DFT results

Cd3Zn2Te5 [#160] (ε_[11-20] = +1.5%, uniaxial) was studied in Stillinger-Weber (force field), where its energy relative to the unstrained cell equals 1.317 meV/atom and its uniaxial stress, positive in tension equals 0.890 GPa.

Cd5Cu [P4/mmm] was studied in PBEsol, where its lowest optical phonon at the zone centre (negative if imaginary) equals 28.39 cm⁻¹.

Within PBEsol, SiSn [#156] is found to have a density of states within about 0.2 eV of the Fermi level of 0.200 states/eV per atom, a Drude plasma energy (mean over directions) of 2.168 eV, a Drude plasma energy (in the basal plane) of 2.547 eV, a Drude plasma energy (along c) of 1.062 eV, a resistivity times mean free path, ρλ (mean over directions) of 53.16 10⁻¹⁶ Ω m² and a resistivity times mean free path, ρλ (in the basal plane) of 40.04 10⁻¹⁶ Ω m².

Within WC, Ta8Al2SiGe [P422] is found to have a density of states within about 0.4 eV of the Fermi level of 0.624 states/eV per atom.